Simulation summary

gaseous ScEt3, name: triethylscandium; r²SCAN-D4//ωB97X-D3(BJ) (remark: not checked against measurements); vertical ionization energy 7.37 eV; adiabatic ionization energy 6.87 eV; adiabatic electron affinity (the anion is rearranged) 0.37 eV; anion vertical detachment energy (the anion is rearranged) 0.80 eV
gaseous TeCl(NiPr2), name: chloro(diisopropylamido)tellurium; r²SCAN-D4//ωB97X-D3(BJ) (remark: not checked against measurements); vertical ionization energy 7.77 eV; vertical electron affinity 0.25 eV; adiabatic electron affinity 1.61 eV; anion vertical detachment energy 2.77 eV